{"compound": "clean Cu(111)", "system": "intact adsorbed SiCl3, 1.14 nm⁻² coverage", "method": "r2SCAN on r2SCAN+rVV10 geometries", "work function with the adsorbate [eV]": 5.13}